First-principles data

[r2SCAN+rVV10] SiO2(101) (α-cristobalite, 4.9 single silanols/nm²), band of the symmetric N-C stretch of CH2 bonded to C and N (mixed with the Si-N stretch of N bonded to two C and Si; C-C stretch of CH3 bonded to C; one mode per cell) at the reacting site after the step O-H* + SiMe3(NEt2) → O-SiMe2(NEt2)* + CH4, cell area 1.6 nm² (remark: not checked against measurements; the product may have lower forms): IR band intensity per simulation cell (electric field along the surface normal) = 0.0 km/mol
[GGA-PBEsol] clean Si(111)-2×2 with adatoms, band of the antisymmetric Si-H stretch of SiH3 bonded to Si (2 modes per cell) at the reacting site after the step SiH4(g) → SiH3* + H* (at an adatom and the nearest rest atom (bare Si and bare Si)), cell area 1.5 nm² (remark: not checked against measurements; the product may have lower forms): IR band intensity per simulation cell (electric field along the surface normal) = 0.1 km/mol